Calculated properties

r2SCAN gives boron-site aluminum (Al_B) (6-fold site) in Ru2B3 (P6_3/mmc) (sublattice concentration 1/24) a lattice constant a of 2.930 Å, a lattice constant c of 12.89 Å, a mean distance from the doped site to its 6 nearest neighbours of 2.324 Å and a change in volume per atom of 2.427 %.
PBEsol predicts that the (001) face of CrB-type SrGe (Cmcm) (18.6 Å thick film) has a work function of 2.85 eV.
r2SCAN gives Ir8Pt (I4/mmm) a density of states within about 0.4 eV of the Fermi level of 0.971 states/eV per atom.
HSE06 predicts that indium-site tin (Sn_In) in Ti2Pd2InSb (Fdd2) (sublattice concentration 1/4) has a calculated gap between filled and empty levels of 0.000 eV.